{"compound": "Sm3Ir2Si2", "space_group": "Cmcm", "method": "DFT (r2SCAN)", "formation energy [eV per atom]": -1.02}
{"compound": "cuprostibite (Cu2Sb)", "measured": "formation enthalpy -12.6 kJ/mol, or -0.0435 eV/atom (298 K)", "method": "vdW-DF-cx", "formation energy [eV per atom]": 0.01}
{"compound": "RbBi2", "space_group": "Fd-3m", "method": "r²SCAN, corrected for spin-orbit coupling", "formation energy [eV per atom]": -0.39}
{"compound": "CsTlNpF6", "space_group": "P312", "method": "DFT (r2SCAN)", "formation energy [eV per atom]": -3.31}
{"compound": "CdSb", "space_group": "Pbca", "measured": "formation enthalpy -15.1 kJ/mol, or -0.0783 eV/atom (298 K)", "method": "revTPSS", "formation energy [eV per atom]": 0.01}
{"compound": "La6BiAs4", "space_group": "Cmcm", "method": "r²SCAN+rVV10", "formation energy [eV per atom]": -1.59}
{"compound": "CaNiN", "space_group": "P4/mmm", "method": "DFT (r2SCAN)", "formation energy [eV per atom]": -0.74}
{"compound": "MgCoFeO4", "space_group": "P4_122", "method": "r²SCAN+U", "formation energy [eV per atom]": -1.93}